Simulation summary

*MoO2Br2 + *Si → *MoO2Br + *SiBr on Mo(111)
functional: harmonic transition-state theory on r2SCAN+rVV10//rev-vdW-DF2
remark: the same calculation in rev-vdW-DF2 missed its lab check on barriers; a reactant or product has no intact minimum
log10 k_fwd (s⁻¹ per site, unit coverages) at 200 °C: 0.7
log10 k_fwd (s⁻¹ per site, unit coverages) at 300 °C: 2.7
log10 k_fwd (s⁻¹ per site, unit coverages) at 400 °C: 4.1

reaction cyclo[C(C(C)(CH))CHCHC(CH2)CHCH]* → cyclo[C(CC)CHCHC(CH2)CHCH]* + CH* on Ru(0001)
functional: harmonic transition-state theory on optB88-vdW//rev-vdW-DF2
remark: the same calculation in rev-vdW-DF2 missed its lab check on barriers
200 °C forward rate constant, log10(k/s⁻¹): 4.1
300 °C forward rate constant, log10(k/s⁻¹): 5.8
400 °C forward rate constant, log10(k/s⁻¹): 6.9
log10 of the reverse rate coefficient in s⁻¹ per surface site at 300 °C, for unit coverages of the reacting species: 3.0